amorphous InGaZnO4, O atom (bonded to 2 In and 1 Ga; 3.31 Å from the defect) at an O vacancy holding one H (charge +1; as H on metal; the missing O was bonded to 2 Ga and 1 Zn; nearest metals Ga at 1.8 Å, Zn at 2.0 Å, Ga at 2.8 Å, In at 2.9 Å and In at 3.4 Å) by r2SCAN (remark: such values missed their lab check; a learned potential made the glass; includes a lasting rearrangement of the glass) => ¹⁷O quadrupolar coupling constant C_Q 6.09 MHz, EFG asymmetry parameter η 0.16
amorphous Ga-Zn oxide (Ga:Zn = 2:1), O atom (bonded to 2 Ga and 1 Zn at 1.84 to 1.91 Å), defect-free, quenched sample 1 by r²SCAN with semicore states (remark: such values missed their lab check; a learned potential made the glass) => ¹⁷O quadrupolar coupling constant C_Q 5.66 MHz
a-In–Ga–Zn–O with cation ratio In:Ga:Zn = 1:3:2, O atom (bonded to 1 In, 1 Ga and 1 Zn; 2.86 Å from the defect) at an O vacancy (charge 0; the missing O was bonded to 3 Ga; nearest metals Ga at 1.4 Å, Ga at 1.6 Å, Ga at 3.3 Å, Zn at 3.3 Å and Zn at 3.3 Å) by r2SCAN (remark: such values missed their lab check; a learned potential made the glass) => ¹⁷O quadrupolar coupling constant C_Q 3.93 MHz, EFG asymmetry parameter η 0.72
a-In–Ga–Zn–O with cation ratio In:Ga:Zn = 10:1:1, O atom (bonded to 4 In; 3.49 Å from the defect) at interstitial H (charge -1; as a hydroxyl; nearest metals In at 2.6 Å, Ga at 2.7 Å, In at 2.7 Å, In at 3.1 Å and Zn at 3.2 Å) by LAK on r²SCAN geometries (remark: such values missed their lab check; a learned potential made the glass; metals trap two of the electrons, and in HSE06 such forms are almost never as stable as charge +1; includes a lasting rearrangement of the glass; the sign means little, as η is near 1) => ¹⁷O quadrupolar coupling constant C_Q -1.58 MHz
a-GaZnO (Ga:Zn = 1:2), O atom (neighbours Ga at 1.86 Å (which has 4 O), Zn at 2.01 Å (3 O), Zn at 2.05 Å (4 O), Zn at 2.15 Å (4 O); 2.57 Å from the defect) at an O vacancy holding one H (charge -1; as H on metal; the missing O was bonded to 1 Ga and 3 Zn; nearest metals Zn at 1.5 Å, Zn at 1.6 Å, Zn at 1.8 Å, Zn at 2.0 Å and Zn at 3.3 Å) by r2SCAN (remark: such values missed their lab check; a learned potential made the glass; metals trap two of the electrons, and in HSE06 such forms are almost never as stable as charge +1) => ¹⁷O quadrupolar coupling constant C_Q -2.52 MHz, EFG asymmetry parameter η 0.22
amorphous In-Ga-Zn oxide (In:Ga:Zn = 3:1:1), O atom (bonded to 2 In and 1 Ga; 2.65 Å from the defect) at an O vacancy (charge +2; the missing O was bonded to 3 In; nearest metals In at 2.6 Å, In at 2.6 Å, In at 2.7 Å, In at 3.1 Å and In at 3.5 Å) by LAK on r²SCAN geometries (remark: such values missed their lab check; a learned potential made the glass) => ¹⁷O quadrupolar coupling constant C_Q 4.24 MHz
amorphous In-Ga-Zn oxide (In:Ga:Zn = 2:1:3), O atom (bonded to 2 In, 1 Ga and 1 Zn at 1.85 to 2.43 Å), defect-free, quenched sample 2 by r²SCAN with semicore states (remark: such values missed their lab check; a learned potential made the glass) => ¹⁷O quadrupolar coupling constant C_Q 2.46 MHz
a-In–Ga–Zn–O with cation ratio In:Ga:Zn = 1:1:2, O atom (bonded to 2 In and 2 Zn; 3.20 Å from the defect) at interstitial H (charge +1; as a hydroxyl; nearest metals Zn at 2.2 Å, Zn at 2.5 Å, In at 2.6 Å, In at 2.8 Å and In at 2.8 Å) by LAK on r²SCAN geometries (remark: such values missed their lab check; a learned potential made the glass) => ¹⁷O quadrupolar coupling constant C_Q -2.41 MHz
a-InGaO (In:Ga = 2:1), O atom (bonded to 2 In and 2 Ga; 2.93 Å from the defect) at an O vacancy (charge +2; the missing O was bonded to 2 In and 2 Ga; nearest metals Ga at 2.2 Å, In at 2.6 Å, In at 2.7 Å, Ga at 2.7 Å and Ga at 3.4 Å) by r2SCAN (remark: such values missed their lab check; a learned potential made the glass) => ¹⁷O quadrupolar coupling constant C_Q -2.99 MHz, EFG asymmetry parameter η 0.28
amorphous Ga2O3, O atom (bonded to 3 Ga at 1.85 to 1.94 Å) (the higher in coupling of 2 such), defect-free, quenched sample 1 by r²SCAN with semicore states (remark: such values missed their lab check; a learned potential made the glass) => ¹⁷O quadrupolar coupling constant C_Q 4.63 MHz
a-InGaO (In:Ga = 1:1), O atom (bonded to 3 In and 1 Ga; 2.77 Å from the defect) at an O vacancy holding one H (charge +1; as H on metal; the missing O was bonded to 2 In and 2 Ga; nearest metals In at 2.2 Å, Ga at 2.4 Å, Ga at 2.4 Å, In at 2.8 Å and Ga at 3.4 Å) by r2SCAN (remark: such values missed their lab check; a learned potential made the glass) => ¹⁷O quadrupolar coupling constant C_Q 2.42 MHz, EFG asymmetry parameter η 0.71
a-In–Ga–Zn–O with cation ratio In:Ga:Zn = 4:2:3, O atom (neighbours Ga at 1.82 Å (which has 4 O), Zn at 2.06 Å (4 O), Zn at 2.06 Å (4 O), In at 2.33 Å (5 O); 3.4 Å from the defect) at an O vacancy holding one H (charge +1; as H on metal; the missing O was bonded to 3 In; nearest metals In at 2.0 Å, In at 2.5 Å, Zn at 2.8 Å, In at 2.9 Å and In at 3.3 Å) by LAK on r²SCAN geometries (remark: such values missed their lab check; a learned potential made the glass) => ¹⁷O quadrupolar coupling constant C_Q -2.82 MHz, EFG asymmetry parameter η 0.73
a-InGaO (In:Ga = 1:5), O atom (bonded to 1 In and 2 Ga at 1.82 to 2.07 Å), quenched, defect-free, sample ID 1 by HSE06 on r²SCAN geometries (remark: such values missed their lab check; a learned potential made the glass) => ¹⁷O quadrupolar coupling constant C_Q 5.19 MHz
a-InGaO (In:Ga = 1:2), O atom (bonded to 2 In and 1 Ga; 2.73 Å from the defect) at interstitial H (charge -1; as H on metal; nearest metals Ga at 1.5 Å, Ga at 2.1 Å, In at 2.8 Å, Ga at 2.8 Å and In at 2.9 Å) by LAK on r²SCAN geometries (remark: such values missed their lab check; a learned potential made the glass; usually not the lowest form at this charge) => ¹⁷O quadrupolar coupling constant C_Q 4.03 MHz
a-In–Ga–Zn–O with cation ratio In:Ga:Zn = 3:1:2, O atom (bonded to 2 In and 2 Zn at 1.97 to 2.15 Å), quenched, defect-free, sample ID 6 by HSE06 on r²SCAN geometries (remark: such values missed their lab check; a learned potential made the glass) => ¹⁷O quadrupolar coupling constant C_Q 1.33 MHz
amorphous In-Zn oxide (In:Zn = 1:1), O atom (bonded to 2 In and 2 Zn; 2.65 Å from the defect) at interstitial H (charge -1; as H on metal; nearest metals Zn at 1.6 Å, Zn at 1.8 Å, In at 2.6 Å, In at 2.8 Å and Zn at 3.2 Å) by LAK on r²SCAN geometries (remark: such values missed their lab check; a learned potential made the glass; usually not the lowest form at this charge; includes a lasting rearrangement of the glass) => ¹⁷O quadrupolar coupling constant C_Q 0.84 MHz